1. Sn₂Ag₃Pd₃ in Pmm2, biaxially strained by -2.4% in the (100) plane, cell otherwise fixed: PBEsol calculated band gap 0.0 eV
2. CdSeO3 in Pnma: HSE06 calculated band gap 4.8 eV
3. GaInSe₂ in I222, (001)-plane biaxial strain: -0.75%: r²SCAN calculated band gap 0.2 eV
4. HfSeS in P3m1: HSE06@PBE calculated band gap 1.5 eV